We ran r²SCAN on ordered CaLaAl$_{0.5}$Ga$_{0.5}$S$_4$ in Pm (remark: doubtful: the cell and its end members may not have kept one structure) and found that its energy of mixing from CaLaAlS4 and CaLaGaS4 in the P21/m structure is 0.107 meV/atom.